Simulation summary

1. TiWTaC₃ (Pm), neutral missing Ti atom (site 1 of 2), supercell size: 24 atoms: DFT-PBE density of states within about 0.4 eV of the Fermi energy 0.295 states/eV per atom
2. (10-10)-oriented wurtzite gallium monophosphide surface, film thickness 13.5 Å: PET-OMAD-S (machine-learned potential) γ_surf 0.76 J/m2 [expt.: GaP (zinc-blende, F-43m): surface energy 1.9 J/m² ((110) face)]
3. ordered Sb₂Se₀.₅Te₂.₅ (C2/m), two-dimensional crystal, 1-layer: r²SCAN+D3(BJ) VBM depth below vacuum 5.01 eV
4. PdTa₂Se₅ (Cmcm): optB86b-vdW (remark: doubtful: it includes the strain energy of another functional's geometry) E_f -0.68 eV/atom